Simulation summary

Task: estimate the DFT-r2SCAN result for Dy$_{2}$ReB$_{6}$ in Pbam.
Answer: 11 component of the elastic stiffness tensor in Voigt notation 483 GPa, 12 component of the elastic stiffness tensor in Voigt notation 67.8 GPa, 13 component of the elastic stiffness tensor in Voigt notation 109 GPa, 22 component of the elastic stiffness tensor in Voigt notation 478 GPa, 23 component of the elastic stiffness tensor in Voigt notation 106 GPa and 33 component of the elastic stiffness tensor in Voigt notation 420 GPa